Calculated properties

DFT (PBE) predicts that Ni4PtCoFe4 (Pm, #6) (+3% equibiaxial strain in (001)) has a mean atomic volume of 12.3 Å³/atom.
r2SCAN meta-GGA gives CsS2 (I4/mmm) (remark: without LO-TO splitting) a highest-frequency Γ mode without LO–TO splitting of 604 cm⁻¹.